Calculated properties

When an unsupported ultrathin film of rutile-phase TiO₂ (P42/mnm) consisting of 6 cation planes parallel to (100) (2×2 cell of area 54 Å², 2 O added to each side in a peroxo configuration) is calculated with r2SCAN on r2SCAN+rVV10 geometries (remark: not checked against measurements; these methods wrongly put other TiO2 phases below rutile), the formation energy from bulk rutile (P42/mnm) and free O₂ molecules at 0 K is 330.9 meV per cation.